With DFT-PBE, we obtain for a two-dimensional crystal of germanium selenide a calculated lowest direct band-gap energy E_dir of 1.132 eV. Calculations on Ba3ZrTi2Se9 (space group P4mm) (-2.4% biaxial strain in the (100) plane) with DFT-PBEsol yield a V/N of 25.3 Å^3/atom. With MS2, we obtain for hafnium niobium molybdenum carbide (Hf₂NbMoC₄) (space group R3m) a DOS within ~0.2 eV of EF of 0.312 states/eV per atom. With RPBE, we obtain for barium hafnium lead oxide (Ba₃HfPb₂O₉) (space group P4/mmm) (remark: doubtful: it includes the strain energy of another functional's geometry) a formation energy from the elements of -2.03 eV per atom.